First-principles data

SnGe (P-3m1, no. 164) was studied in GGA-PBEsol, where its density of states within about 0.2 eV of the Fermi energy equals 0.046 states/eV per atom.
MgAg2Al (Fm-3m, no. 225) was studied in GGA-PBE, where its density of states within about 0.2 eV of the Fermi energy equals 0.211 states/eV per atom, its mean magnitude of the group velocity on the Fermi surface equals 13.30 10⁵ m/s, its arithmetic mean of the Voigt and Reuss shear moduli equals 29.91 GPa, its VRH-averaged elastic modulus E equals 79.88 GPa, its stiffness matrix element C11 equals 96.18 GPa and its stiffness matrix element C12 equals 73.09 GPa.
L12 NbRh3 was studied in GGA-PBE, where its density of states within about 0.2 eV of the Fermi energy equals 0.591 states/eV per atom and its mean magnitude of the group velocity on the Fermi surface equals 5.092 10⁵ m/s.
Within GGA-PBEsol, CrB-type strontium monosilicide (+2.4% biaxial strain parallel to (100)) is found to have a density of states within about 0.2 eV of the Fermi energy of 0.352 states/eV per atom.
Within GGA-PBEsol, La2NiHfO6 (P4/mmm, no. 123) is found to have a density of states within about 0.2 eV of the Fermi energy of 0.178 states/eV per atom, a degree of spin polarisation around EF of 11.93 % and a largest atomic spin magnetic moment of 0.422 Bohr magnetons.
Ag2AuSn (P3m1) was studied in DFT-LDA (remark: doubtful), where its density of states within about 0.2 eV of the Fermi energy equals 0.312 states/eV per atom.
ReMoS6 (P4/mmm, no. 123) (P = 4 GPa) was studied in rSCAN (remark: doubtful), where its density of states within about 0.2 eV of the Fermi energy equals 0.744 states/eV per atom.
ThNi2 (Fd-3m, no. 227) was studied in GGA-PBEsol, where its density of states within about 0.2 eV of the Fermi energy equals 0.966 states/eV per atom, its arithmetic mean of the Voigt and Reuss shear moduli equals 47.16 GPa, its VRH-averaged elastic modulus E equals 127.8 GPa, its stiffness matrix element C11 equals 196.3 GPa, its stiffness matrix element C12 equals 122.6 GPa and its stiffness matrix element C44 equals 55.61 GPa.